Calculated properties

HSE06 predicts that InAl6N7 [R3m] (+1% uniaxial strain along [0001]) has a calculated Eg of 2.4 eV.
r2SCAN+SOC predicts that Ga4AlInN4SbP [Cm, monoclinic] has a density of states N(E) averaged over approximately EF ± 0.4 eV of 0.193 states/eV per atom.
When In2Te3 (tetradymite type, R-3m) is measured, a = 4.27, c = 29.65 Å (high-pressure phase). When unstrained In2Te3 (cubic, F-43m) is measured, the density is 5.75 g/cm³ (298 K). r2SCAN+D3(BJ) predicts that Bi2Te3-type diindium tritelluride (-1.2% axial strain in the [0001] direction) has a lattice parameter along the a axis of 4.276 angstrom, a c of 29.06 angstrom, a ρ of 6.632 g/cm³, a mean NN distance of 2.931 angstrom, a shortest In–neighbor distance in the first coordination shell of 2.879 angstrom and a maximum first-shell In–neighbour separation r_max of 3.141 angstrom.
LDA (VWN) gives LaAg2Al3 [P6/mmm] (on the lattice of LaPd2Al3) a density of states N(E) averaged over approximately EF ± 0.2 eV of 0.292 states/eV per atom.